Computed values

When Ta3SnS6 in P63/mcm is calculated with GGA-PBEsol (remark: doubtful), the density of states within about 0.4 eV of the Fermi level is 0.258 states/eV per atom.
When Zr3Al3C5 in P63/mmc (-1.5% uniaxial strain along [1-100]) is calculated with GGA-PBE, the density of states within about 0.4 eV of the Fermi level is 0.094 states/eV per atom, the energy relative to the unstrained cell is 3.285 meV/atom and the uniaxial stress, positive in tension is -5.635 GPa.
We ran rVV10 on VAsCl in Amm2 (-1.5% biaxial strain in the (100) plane) and found that its density of states within about 0.4 eV of the Fermi level is 0.647 states/eV per atom and its spin polarisation near the Fermi level is 6.16 %.
We ran GGA-PBE on AlMn2Nb in No. 225 (no spin) and found that its density of states within about 0.4 eV of the Fermi level is 1.331 states/eV per atom and its energy relative to the ferromagnetic start is 115.2 meV per Mn atom.
We ran TPSS on Ni7Pd2Fe2Mn in No. 25 and found that its density of states within about 0.4 eV of the Fermi level is 0.708 states/eV per atom, its spin polarisation near the Fermi level is -46.78 % and its largest spin moment on one atom is 3.626 μB.
We ran PBE+D3 on GaSb in No. 205 (at 2 GPa) and found that its density of states within about 0.4 eV of the Fermi level is 0.166 states/eV per atom.
We ran LDA on MoSiC2 in P3m1 (at 8 GPa) and found that its density of states within about 0.4 eV of the Fermi level is 0.385 states/eV per atom.
When ZnCoO2 in No. 8 is calculated with GGA-PBEsol (remark: doubtful), the density of states within about 0.4 eV of the Fermi level is 0.351 states/eV per atom.
When Re4S4Se3Te in No. 156 is calculated with LDA, the density of states within about 0.4 eV of the Fermi level is 0.785 states/eV per atom and the largest spin moment on one atom is 0.001 μB.
We ran rev-vdW-DF2 on W3TaS8 in No. 25 (-2% biaxial strain in the (010) plane) and found that its density of states within about 0.4 eV of the Fermi level is 0.281 states/eV per atom, its energy relative to the unstrained cell is 13.84 meV/atom and its mean in-plane stress, positive in tension is -6.112 GPa.
When Mg2AsO5 in No. 58 (-1% uniaxial strain along [010]) is calculated with GGA-PBEsol (remark: doubtful), the density of states within about 0.4 eV of the Fermi level is 0.481 states/eV per atom.
When Bi in No. 129 is calculated with r²SCAN+rVV10 (remark: doubtful), the density of states within about 0.4 eV of the Fermi level is 0.539 states/eV per atom.
When La5Sb3 in No. 193 is calculated with GGA-PBEsol (remark: doubtful), the density of states within about 0.4 eV of the Fermi level is 1.008 states/eV per atom.
When CoScTe in No. 129 is calculated with GGA-PBEsol, the density of states within about 0.4 eV of the Fermi level is 0.812 states/eV per atom and the energy relative to the F-43m order is 619.3 meV/atom.
We ran LDA on VAlAs2I2 in No. 38 (-1.5% uniaxial strain along [100]) and found that its density of states within about 0.4 eV of the Fermi level is 0.604 states/eV per atom and its largest spin moment on one atom is 2.346 μB.
When Zr2Ti4NbN7 in R-3m (+1% biaxial strain in the (0001) plane) is calculated with LDA, the density of states within about 0.4 eV of the Fermi level is 0.406 states/eV per atom.
When IrCo in No. 123 is calculated with GGA-PBE, the density of states within about 0.4 eV of the Fermi level is 1.390 states/eV per atom, the spin polarisation near the Fermi level is -7.04 % and the largest spin moment on one atom is 0.958 μB.
We ran r²SCAN+rVV10 on Ta2Si2CGe3 in No. 35 and found that its density of states within about 0.4 eV of the Fermi level is 0.425 states/eV per atom.
When Sn3Si4C5Ge2 in No. 8 is calculated with PW91, the density of states within about 0.4 eV of the Fermi level is 0.180 states/eV per atom.
We ran GGA-PBE on Sn4Ag6CdLi5 in No. 42 (-3% uniaxial strain along [001]) and found that its density of states within about 0.4 eV of the Fermi level is 0.275 states/eV per atom, its energy relative to the unstrained cell is 3.297 meV/atom and its uniaxial stress, positive in tension is -1.797 GPa.
We ran GGA-PBEsol on Ta5N6 in P63/mcm (+2% biaxial strain in the (0001) plane, other dimensions held) (remark: doubtful) and found that its density of states within about 0.4 eV of the Fermi level is 0.286 states/eV per atom.
We ran revPBE on Nb2CN in No. 129 (remark: doubtful) and found that its density of states within about 0.4 eV of the Fermi level is 0.459 states/eV per atom.
We ran GGA-PBEsol on Cu3Co4 in No. 156 (+3% shear strain between [1-100] and [11-20]) and found that its density of states within about 0.4 eV of the Fermi level is 0.803 states/eV per atom, its spin polarisation near the Fermi level is -49.31 %, its largest spin moment on one atom is 1.639 μB, its energy relative to the unstrained cell is 2.209 meV/atom and its shear stress is 2.373 GPa.
When Nb2S3Se in No. 6 is calculated with r²SCAN+rVV10 (remark: doubtful), the density of states within about 0.4 eV of the Fermi level is 0.634 states/eV per atom.